Computed values

According to LAK + Boltzmann transport with a constant mean free path, cubic LiPtAl2 in Fm-3m (r2SCAN structure) (remark: the same calculation in r2SCAN missed its lab check) has an ordinary low-field Hall coefficient RH at 295 K (negative for electrons) of 2.35 ×10⁻¹⁰ m³/C.